Computed values

Calculations on dimolybdenum nitride in contact with c-BN(001) with r2SCAN with HSE06 band edges (remark: this method failed its lab check) yield a Schottky barrier height for electrons of 3.94 eV and a Schottky barrier height for holes of 1.85 eV.
With r²SCAN, we obtain for nickel arsenide in contact with zinc oxide (000$\bar{1}$) a specific interfacial energy of 1.21 J/m².
With r2SCAN+rVV10 with HSE06 band edges, we obtain for the ML zirconium diselenide/tungsten(110) interface (remark: the sheet didn't stay whole; this method failed a lab check: a barrier's change between two contacts, against spectra) a Schottky barrier height for electrons of 0.469 eV and a Schottky barrier height for holes of 0.573 eV.
With r2SCAN with hybrid band edges, we obtain for a-Nb$_{0.8}$Al$_{0.2}$O$_{2.3}$ on a gallium nitride substrate (remark: a learned potential made the glass) a hole barrier height of 1.45 eV.
Calculations on tantalum hemicarbide (01$\bar{1}$2) with a hafnium(0001) overlayer with r2SCAN+rVV10 yield a work of separation (WoS) of 4.07 J/m², a work of adhesion (capped at twice the metal surface energy) of 4.07 J/m², a θ$_c$ of 28 ° and an interfacial separation of 1.95 Å.
With a dielectric-dependent hybrid+SOC, we obtain for the K$_{0.5}$Ag$_{0.5}$Nb$_{0.75}$Sb$_{0.25}$O$_3$/KTa$_x$Nb$_{1-x}$O$_3$ (x = 0.75) heterojunction on a (001) KTaO$_3$ substrate a valence band step from the second layer to the first layer of 0.195 eV, a theoretical bandgap of the first layer of 2.959 eV and a theoretical bandgap of the second layer of 3.451 eV.
With HSE06+SOC, we obtain for the aluminum arsenide/zinc selenide heterojunction on a (110) Ge substrate a valence band step from the second layer to the first layer of 0.523 eV, a theoretical bandgap of the first layer of 1.967 eV and a theoretical bandgap of the second layer of 2.319 eV. In experiments on the interface of ZnSe with AlAs, the valence band offset is 0.4 eV (AlAs's edge is the higher).
With r2SCAN+rVV10, we obtain for the zinc silicon arsenide (110)/zinc selenide (110) interface a work of separation (WoS) of 1.32 J/m², a minimum film–substrate interatomic distance of 2.39 Å and an interface dipole of 0.13 eV.
With r2SCAN+rVV10, we obtain for the Hf$_3$AlN(001)/magnesium sulfide (100) interface a shortest distance across the interface of 2.34 Å and an interface dipole of 1.02 eV.
With r2SCAN+rVV10, we obtain for the dimolybdenum nitride (001)/cubic cadmium sulfide (100) interface a shortest distance across the interface of 2.55 Å and an interface dipole of -2.37 eV.
Calculations on interstitial Na at the SiO$_2$/Si(001) interface, model with a dimer (0.42×10¹⁴ per cm²) with r²SCAN (remark: includes band bending; an idealized interface; this method failed its lab check) yield an electron potential energy step due to the dopant, SiO$_2$ side minus Si side of -0.66 eV.
With r2SCAN+rVV10 with HSE06 band edges, we obtain for HfSeS on PtSSe a conduction band step from the bottom layer to the top layer of -0.796 eV.
With r2SCAN with HSE06 band edges, we obtain for niobium diboride in contact with 6H-SiC(0001) (remark: this method failed its lab check) a Schottky barrier height for electrons of 0.05 eV and a Schottky barrier height for holes of 2.86 eV.
Calculations on the MnIr(110)/zirconium disilicide (010) interface with r2SCAN+rVV10 yield a work of interfacial separation of 6.05 J/m², a shortest distance across the interface of 2.44 Å and a ΔΦ (film relative to the substrate) of -0.57 eV.
Calculations on the cubic cadmium sulfide (110)/yttrium platinum antimonide (110) interface with r2SCAN+rVV10 yield a work of interfacial separation of 1.13 J/m², a shortest distance across the interface of 2.56 Å and an interface dipole of 0.90 eV.
With a dielectric-dependent hybrid+SOC, we obtain for the Ba$_{0.5}$Pb$_{0.5}$Hf$_{0.75}$Ge$_{0.25}$O$_3$/CaHf$_x$Sn$_{1-x}$O$_3$ (x = 0.75) heterojunction on a (001) KTa$_{0.75}$Nb$_{0.25}$O$_3$ substrate (remark: this method failed a lab check: barrier for electrons) a conduction band step from the first layer to the second layer of 1.573 eV.